DFT results

At the DFT-LDA level, copper tin tungsten selenide (Cu6SnWSe8) (F-43m) shows an enthalpy of formation of -0.27 eV atom⁻¹.
According to HSE, the La-Cu-Sn compound LaCuSn3 (I4mm) (remark: doubtful: it includes the strain energy of another functional's geometry) has an enthalpy of formation of -0.38 eV atom⁻¹.
At the r²SCAN level, Ag1 Cd1 Ge1 Na1 Se4 (I-4) shows an enthalpy of formation of -0.62 eV atom⁻¹.
According to PET-OMAD-S (machine-learned potential), hafnium titanium tantalum germanide (HfTi3Ta4Ge4) (I4mm) has an enthalpy of formation of -0.51 eV atom⁻¹.
At the DFT-LDA level, ScZrTi2As2 (I4mm) shows an enthalpy of formation of -1.13 eV atom⁻¹.
At the r²SCAN level, MgAgS2O6 (C2/m) shows an enthalpy of formation of -1.44 eV atom⁻¹.
At the GGA-PBEsol level, Cd3Mg3S2Se4 (P3m1) shows an enthalpy of formation of -0.93 eV atom⁻¹.
At the MS0 level, AZTS (Ag2ZnSnS4) (I-42m) shows an enthalpy of formation of -0.37 eV atom⁻¹.
According to WC, tantalum niobium titanium nitride (TaNb3TiN5) (P3m1) (remark: doubtful: it includes the strain energy of another functional's geometry) has an enthalpy of formation of -1.41 eV atom⁻¹.
According to PET-MAD-S 1.6+D3(BJ) (machine-learned potential), strontium magnesium zinc hydride (SrMgZn2H8) (Cmmm) has an enthalpy of formation of -0.08 eV atom⁻¹.
At the SCAN level, the Sc-Pt-Zn-Ga compound ScPt2Zn2Ga2 (R-3m) (remark: doubtful: it includes the strain energy of another functional's geometry) shows an enthalpy of formation of -0.86 eV atom⁻¹.
According to r²SCAN, La3 Sb2 Te1 (P-3m1) has an enthalpy of formation of -1.67 eV atom⁻¹.
According to GGA-PBEsol, B1 Ba3 O3 Sb1 (P63/mmc) has an enthalpy of formation of -2.34 eV atom⁻¹.
According to rVV10, As2 S1 Sn2 Te4 (P-3m1) has an enthalpy of formation of -0.18 eV atom⁻¹.
According to MS-PBEl, B2 Ba1 C1 Pt2 (I4/mmm) has an enthalpy of formation of -0.37 eV atom⁻¹.
According to GGA-PBEsol, ordered Hf0.75Zr0.25S2 (P2/m) has an enthalpy of formation of -1.48 eV atom⁻¹.